SrPd2Al9 (I41/amd), (101) surface, ending in half a plane of Pd over 2 Al | r2SCAN meta-GGA | work function: 3.9 eV
SrIr2B2 (Fddd), (001) surface, ending in Ir over SrB2 | r2SCAN meta-GGA | work function: 3.3 eV
(100)-oriented anti-Th3P4-type Tb4Bi3 surface, terminated by a half layer of Bi, with 2 Tb beneath | r²SCAN+rVV10 | work function: 3.5 eV
(100)-oriented antiperovskite manganese nickel nitride surface (No. 221), Mn2N-terminated, with MnNi beneath | r2SCAN meta-GGA | work function: 3.8 eV
(0001)-oriented LaMg2 surface (No. 194), terminated by a half layer of La, with Mg beneath | r2SCAN meta-GGA | work function: 3.2 eV
(001)-oriented YNiGe surface (No. 62), Y-terminated, with NiGe beneath | r2SCAN meta-GGA | work function: 2.0 eV
(100)-oriented Heusler Ru2FeSn surface, terminated by a half layer of Ru, with FeSn beneath | r2SCAN meta-GGA | work function: 4.2 eV
La6Ni6P17 (I-43m), (211) surface, ending in La over 2 La | r2SCAN meta-GGA | work function: 3.1 eV
(100)-oriented rutile-type iridium(IV) oxide surface, O-terminated, with Ir beneath | r2SCAN meta-GGA | work function: 6.2 eV
(100)-oriented Sr7Ru4O19 surface (No. 12), terminated by 2 O, with SrO beneath | r2SCAN meta-GGA | work function: 5.1 eV
(001)-oriented Sc3In2Ga surface (No. 123), Sc-terminated, with Ga beneath | r2SCAN meta-GGA | work function: 3.8 eV
(001)-oriented SmCoSi2 surface (No. 63), SmCoSi2-terminated, with SmCoSi2 beneath | r2SCAN meta-GGA | work function: 4.0 eV